DFT results

Within r2SCAN+rVV10, polar o-HfO<sub>2</sub> with 6.25% of the cations replaced by Sr and 3.12% of the O sites left vacant as compensation ((111) film biaxially strained by 0%, one Hf<sub>30</sub>Sr<sub>2</sub>O<sub>62</sub> SQS, P reversal in 32 f.u., lowest path found, path unconstrained) (remark: not checked against measurements) is found to have a switching barrier of 24.3 meV per formula unit.
Within r2SCAN on HSE06 geometries, Zr on Si's site next to interstitial Cu in α-quartz SiO2 in P3221 (charge 0, spin 1/2, about C1 symmetry, nucleus: Zr with 4 O at 1.93 to 2.00 Å and 1 Cu at 2.61 Å, part of the defect, 2.61 Å from the atom with the most spin) (remark: hardly checked against measurements for such a metal; this charge is never the stable one; the isotropic part is numerically unsure by about 3 MHz; the isotropic part lacks core polarization; in a test radical the isotropic part was over 25% off the all-electron value) is found to have an isotropic ⁹¹Zr hyperfine coupling a of -154 MHz.